{"compound": "hexagonal CaBi2HfO6", "space_group": "P-6m2", "method": "DFT-LDA", "directional harmonic mean hole mass ⟨1/mh*⟩⁻¹ [m_0]": 0.938}